First-principles data

We ran LDA (SIESTA, on a learned potential's structure, single-ζ) on W Σ3(112) GB + C_i (site 1, 2× cell) and found that its specific resistance is 0.9803 fΩ m².

When oxygen on Ru(0001) at +2% strain is calculated with PET-MAD (a learned potential), the O adsorption energy at 1/4 ML is -3.82 eV, the O adsorption energy from 1/4 to 1/2 ML is -3.46 eV, the O adsorption energy from 1/2 to 1 ML is -2.55 eV and the upright O vibration at 1/4 ML is 500 cm⁻¹.

When the insertion CH2 + H3C–SiH3 → H3C–CH2–SiH3 is calculated with OrbMol (a learned potential, on PBE0 structures), the reaction energy is -431.99 kJ/mol and the singlet-triplet gap of the attacker is -39.25 kJ/mol.

We ran PET-MAD (a learned potential) on O hopping along Ge(for Si³⁺)-S(for O)-Ge(for Si⁴⁺) at a Si(001)/SiO2 interface, model A (across 2: Si-O-Si 124°) and found that its formation energy relative to the atom in crystalline Si is 2.20 eV and its migration barrier is 1.03 eV.

We ran LDA (Quantum ESPRESSO, on a learned potential's structure, grain ang: 16, mesh ang: 48) on a Σ3(111) grain boundary in Rh with H in hole 1 and found that its segregation energy per defect is -0.0257 eV and its boundary energy is 0.0409 J/m².

We ran PET-MAD (a learned potential) on a Σ13(320) Mo grain boundary with S at interstitial site 1 and S substituted at the loose site and found that its segregation energy per defect is -1.83 eV and its excess volume is 0.788 Å.

We ran r2SCAN on As for Si in plane 3 (site 3, with 4 Si as neighbours) at a contact of amorphous Y0.33Si0.67 on Si, sample 4 and found that its volume added by the dopant is 5.58 Å³, its energy left once the dopant is taken out is 0.00070 eV and its volume change left once the dopant is taken out, in size is 0.56 Å³.

When S hopping along Si⁰-Si²⁺-O at a Si(001)/SiO2 interface, model B (entry 21: Si-Si 2.35 Å, Si-O-Si 142°) at -1.5% strain with charge +1 is calculated with PET-MAD (a learned potential), the energy change in the hop is 2.71 eV and the migration barrier is 3.43 eV.

When an interfacial Si diffusion step in Si(110)/SiO2 (model D, path Si³⁺-O-Si⁴⁺, across #32, Si-O-Si = 178°) is calculated with PET-MAD (a learned potential), the energy change in the hop is 0.168 eV and the migration barrier is 0.62 eV.

When substitutional S on Si site 11 (4 Ti and 4 Si neighbors) in the film of the amorphous Ti0.50Si0.50/Si contact (sample 11) is calculated with PET-MAD (a learned potential, unrelaxed), the segregation energy from the bulk is -0.509 eV.

We ran a tunnelling model on HSE06 + spin-orbit coupling on the P-doped a-Ti0.50(Si,Ge)0.50/Si0.5Ge0.5 interface (sample 4, dopant on Si site 1 in layer 1, coordination 2 Ti + 1 Ge + 3 Si) and found that its log10 of the contact resistivity in Ω cm² is -8.84.

When a Σ27(115) iridium grain boundary with interstitially co-segregated phosphorus (position 1) and hydrogen (position 3) is calculated with PET-MAD (a learned potential), the segregation energy per defect is -1.37 eV, the boundary energy is 0.346 J/m² and the excess volume is 0.695 Å.